Ga3Al4P6As (R3m), substitutional Pb impurity at the Ga site (next to 4 P), 1/9 substitution by WC => calculated widest gap near the Fermi level 0.629 eV, calculated gap between filled and empty levels 0.000 eV
GaAlS3 (Cmc21), neutral Al vacancy, 30-atom supercell by DFT (LDA) (remark: doubtful: the moment doesn't fit the electron count, so bands are partly filled on this k-mesh) => calculated widest gap near the Fermi level 2.182 eV, calculated gap between filled and empty levels 0.000 eV
Ga5AlP6 (P-4m2) by HISS => calculated widest gap near the Fermi level 2.529 eV, calculated gap between filled and empty levels 2.529 eV
BaTl2S2 (R-3m), substitutional Zn impurity at the Tl site, 1/14 substitution by rVV10 => calculated widest gap near the Fermi level 0.783 eV, calculated gap between filled and empty levels 0.200 eV